Calculated properties

Q: What does DFT-r2SCAN give for interstitial C in monoclinic HfO2 (P21/c) (charge +4, C1 symmetry, local vibrational mode: the 3rd highest of 4) (remark: the structure may be metastable in r2SCAN)?
A: The fraction of the mode's kinetic energy localized on the defect's C atom is 0.74, the fractional contribution to the kinetic energy of the mode from one oxygen atom located 1.40 Å from the defect carbon is 0.11, the proportion of the vibrational mode's kinetic energy carried by an O neighbour 1.39 Å away from the C of the defect (greater share of 2 such neighbours) is 0.06 and the mode kinetic energy fraction on O at 1.39 Å from the defect C atom (lower value of 2 such neighbors) is 0.03.